Simulation summary

compound; case; theory; remark; segregation energy from substitutional solution in the RhAl bulk (negative when the solute is bound) [eV]
substitutional P on the Rh site at the Σ3 (112)[1-10] symmetric tilt grain boundary of CsCl-type RhAl; on the Rh site under the strongest compression, 1 solute/0.87 nm²; r²SCAN; not checked against measurements; -0.43